Task: estimate the r2SCAN+rVV10 result for tetragonal As4 La3 (No. 139).
Answer: E<sub>f</sub> -1.35 eV/atom